Calculated properties

| compound | space group | functional | remark | energy of formation [eV per atom] |
|---|---|---|---|---|
| Sc3Zn4Si2 | P-62m | PET-MAD-S 1.6 (machine-learned potential) | - | -0.64 |
| MgSc2GeO6 | R3 | DFT (r2SCAN) | - | -3.06 |
| TiW₂CN₂ | P3m1 | DFT (r2SCAN) | - | -0.67 |
| MgHfIrGa | F-43m | rSCAN | - | -0.61 |
| Ba₂SnNbO₆ | Fm-3m | TPSS | doubtful: it includes the strain energy of another functional's geometry | -2.51 |
| BeHg₂STe₂ | P6₃mc | SCAN | doubtful: it includes the strain energy of another functional's geometry | -0.26 |
| Y₃LiNiCuAl₃ | P-6 | DFT (PBEsol) | - | -0.41 |
| In₄GaP₄As | I-4m2 | PET-OMat-S (machine-learned potential) | - | -0.25 |
| TiPtGa | P6₃/mmc | DFT (PBEsol) | - | -0.86 |
| ordered Sn₀.₄Si₀.₁Ge₀.₅ | R3m | PBEsol+SOC | doubtful: it includes the strain energy of another functional's geometry | 0.08 |
| SiGe₅ | P-4m2 | DFT (r2SCAN) | - | 0.01 |
| AgTaNb₂W₄ | C2/m | PET-OMat-S (machine-learned potential) | - | 0.22 |
| LuNi₄In | F-43m | DFT (r2SCAN) | - | -0.39 |
| AgAlTe2 | Pmn21 | rev-vdW-DF2 | - | -0.33 |
| MgCd₂Zn₃Te₆ | P3m1 | DFT (PBEsol) | - | -0.45 |
| LiGeN | P6₃mc | vdW-DF3-opt1 | - | -0.45 |